Simulation summary

Formula, Symmetry, System, Theory, Remark, Result
TiWB2, "Amm2, No. 38", -, LDA, doubtful, average band velocity magnitude at EF 4.565 10⁵ m/s
ZrAuCuIn, F-43m, -, WC, doubtful, average band velocity magnitude at EF 6.250 10⁵ m/s
LiNbPt2, "P4/mmm, No. 123", -, SCAN+rVV10, doubtful, average band velocity magnitude at EF 6.209 10⁵ m/s
Au2InSn, "P4/mmm, No. 123", same cell size and shape as Au2AgSn, WC, doubtful, average band velocity magnitude at EF 8.942 10⁵ m/s
Hf2FeIn, "P4/mmm, No. 123", -, LDA, doubtful, average band velocity magnitude at EF 2.247 10⁵ m/s
NdGa2Sb, "P4/mmm, No. 123", -, r²SCAN, doubtful, average band velocity magnitude at EF 2.898 10⁵ m/s
IrS2, "R-3m, No. 166", -, rev-vdW-DF2, -, average band velocity magnitude at EF 2.754 10⁵ m/s
MoIr2, P6/mmm, on the lattice of MoNi2, GGA-PBEsol, doubtful, average band velocity magnitude at EF 6.897 10⁵ m/s
PtNi, Pmmn, -, GGA-PBEsol, doubtful, average band velocity magnitude at EF 2.535 10⁵ m/s
alpha-Ti, "P63/mmc, No. 194", +2.25% shear deformation between [0001] and [11-20], r²SCAN, -, average band velocity magnitude at EF 2.977 10⁵ m/s; E_strained − E_unstrained 1.469 meV atom⁻¹; shearing stress 1.163 GPa
AgInSeTe, "R3m, No. 160", -2.4% (0001) biaxial strain, HSE, doubtful, average band velocity magnitude at EF 3.997 10⁵ m/s
L12 Ni3Sn, -, uniaxial strain ε = -2.4% along [001], GGA-PBEsol, -, average band velocity magnitude at EF 1.574 10⁵ m/s; E_strained − E_unstrained 3.864 meV atom⁻¹; uniaxial stress (tension positive) -4.079 GPa
AgSbTe2, "Cmmm, No. 65", -, r²SCAN, doubtful, average band velocity magnitude at EF 7.938 10⁵ m/s
MnCd2, "P4/mmm, No. 123", same cell size and shape as MnAl2, r²SCAN, doubtful, average band velocity magnitude at EF 5.785 10⁵ m/s; isotropic shear modulus μ (Hill approximation) 65.69 GPa; modulus of elasticity (Hill average) 179.1 GPa; C11 349.9 GPa; C12 90.37 GPa; C13 177.9 GPa
TaAg2, Immm, -, GGA-PBEsol, -, average band velocity magnitude at EF 4.583 10⁵ m/s; isotropic shear modulus μ (Hill approximation) 51.21 GPa; modulus of elasticity (Hill average) 139.5 GPa; Poisson's ratio νH in the Hill approximation 0.362; aggregate compressional wave velocity VP 4.238 km s⁻¹; transverse acoustic velocity vT in polycrystalline form 1.972 km s⁻¹
MoCo2Ni, "P4/mmm, No. 123", -, r²SCAN, -, average band velocity magnitude at EF 2.211 10⁵ m/s; isotropic shear modulus μ (Hill approximation) 128.8 GPa; modulus of elasticity (Hill average) 334.2 GPa; C11 394.0 GPa; C12 211.8 GPa; C13 212.8 GPa
NbZrN2, "P-6m2, No. 187", same cell size and shape as HfZrN2, HSE, doubtful, average band velocity magnitude at EF 4.588 10⁵ m/s
Ag2NiAu, "P4/mmm, No. 123", pressurized to 3 GPa, HISS+SOC, -, average band velocity magnitude at EF 8.610 10⁵ m/s
S, "Pm-3m, No. 221", pressurized to 1.5 GPa, LDA, doubtful, average band velocity magnitude at EF 14.87 10⁵ m/s
TaRh, "P4/nmm, No. 129", -, HSE, doubtful, average band velocity magnitude at EF 4.950 10⁵ m/s
ZnRhTe, "F-43m, No. 216", +2.4% (110) biaxial strain, GGA-PBEsol, -, average band velocity magnitude at EF 6.093 10⁵ m/s; E_strained − E_unstrained 6.388 meV atom⁻¹; avg. in-plane stress (+ = tension) 2.008 GPa
AuAg, "P4/nmm, No. 129", -, WC, doubtful, average band velocity magnitude at EF 10.35 10⁵ m/s
Ni3Ga, "I4/mmm, No. 139", uniaxial strain ε = -0.75% along [110], GGA-PBEsol, -, average band velocity magnitude at EF 1.857 10⁵ m/s; E_strained − E_unstrained 0.405 meV atom⁻¹; uniaxial stress (tension positive) -1.209 GPa
VPt3, Pm-3m, at 3 GPa, LDA, doubtful, average band velocity magnitude at EF 2.503 10⁵ m/s